Calculated properties

Q: What does r²SCAN give for monoclinic Zr2PtP (P21/m, monoclinic)?
A: The absorptive part ε_2 of the interband dielectric function averaged from 800 to 2500 nm is 32.

Task: estimate the r²SCAN result for tetragonal Ti2CuAl (P4/mmm, tetragonal).
Answer: absorptive part ε_2 of the interband dielectric function averaged from 800 to 2500 nm 30

Q: What does r²SCAN give for orthorhombic ScPd6Cu5 (Cmmm, orthorhombic)?
A: The absorptive part ε_2 of the interband dielectric function averaged from 800 to 2500 nm is 34.

Q: What does r²SCAN give for Zr2O (P-3m1)?
A: The absorptive part ε_2 of the interband dielectric function averaged from 800 to 2500 nm is 20.

Task: estimate the r²SCAN result for ScMn2B2 (I4/mmm).
Answer: absorptive part ε_2 of the interband dielectric function averaged from 800 to 2500 nm 25

Q: What does r²SCAN give for ZrRhSi (P21/m)?
A: The absorptive part ε_2 of the interband dielectric function averaged from 800 to 2500 nm is 27.

Task: estimate the r²SCAN result for Hf6RhGa2 (P-62m).
Answer: absorptive part ε_2 of the interband dielectric function averaged from 800 to 2500 nm 29

Task: estimate the r²SCAN result for tetragonal Sc3RuAl2 (P4/mmm, tetragonal).
Answer: absorptive part ε_2 of the interband dielectric function averaged from 800 to 2500 nm 18

Q: What does r²SCAN give for orthorhombic Y2Zn2Ge3 (Cmcm, orthorhombic)?
A: The absorptive part ε_2 of the interband dielectric function averaged from 800 to 2500 nm is 40.

Task: estimate the r²SCAN result for orthorhombic Sc2CuSb (Amm2, orthorhombic).
Answer: absorptive part ε_2 of the interband dielectric function averaged from 800 to 2500 nm 18

Task: estimate the r²SCAN result for NiSn2 (Cmce).
Answer: absorptive part ε_2 of the interband dielectric function averaged from 800 to 2500 nm 35

Q: What does r²SCAN give for ScCr2B6 (P6/mmm)?
A: The absorptive part ε_2 of the interband dielectric function averaged from 800 to 2500 nm is 32.